Computed values

HSE06 on r²SCAN geometries predicts that a Zn atom (bonded to 5 O; to 4 O without the defect; 2.54 Å from the defect) at interstitial H (charge -1; as a hydroxyl; nearest metals Zn at 2.5 Å, Zn at 2.5 Å, Zn at 3.2 Å, Ga at 3.6 Å and In at 3.6 Å) in low-density amorphous structure of InGaZnO4 at 4.75 grams per cubic centimetre (remark: such values missed their lab check; a learned potential made the glass; metals trap two of the electrons, and in HSE06 such forms are almost never as stable as charge +1) has a quadrupole coupling C_Q of ⁶⁷Zn of -9.5 MHz.